Computed values

crystal  case  functional  remark  infrared intensity I_⊥ (per cell, field perpendicular to the surface plane) [km/mol]
hydroxylated α-cristobalite SiO₂(101) (single silanols, 4.9 OH/nm²)  band of the Zn-C stretch of CH2 bonded to C and Zn (one mode per cell) at the reacting site after the step O-SiMe3* + ZnEt2 → O-ZnEt* + SiMe3Et (earlier: SiMe3(NMe2) binds at O-H and loses NMe2 as HNMe2), 1.6 nm² cell  r²SCAN+rVV10  not checked against measurements; the product may have lower forms; less sure, as it couples to atoms that were held  9.6